Simulation summary

Formula & System & Theory & Remark & Activation energy from the adsorbed state [eV] & TS energy vs. separated reactants [eV] & Reverse barrier height with respect to the products in their adsorbed state [eV] & Overall energy barrier including desorption (largest rise from any state to a later one) [eV] \\
\hline
alpha-cristobalite SiO$_{2}$ (101) surface, single silanol coverage 4.9 /nm² & reaction O-SiH(NMe2)2* + NH3 → O-SiH(NH2)(NMe2)* + HNMe2 (co-reactant's ligand exchange; following O-H* + SiH(NMe2)3 → O-SiH(NMe2)2* + HNMe2; the grafted Si is bonded to one O of the surface), lateral cell area of 1.63 nm² & HSE06-D3(BJ)//r2SCAN+rVV10 & r2SCAN+rVV10 missed its lab check on barriers; a higher saddle may lie on the way; the saddle covers only a later part of the step; the saddle may be that of another motion & 0.70 & -0.01 & 0.54 & 0.93 \\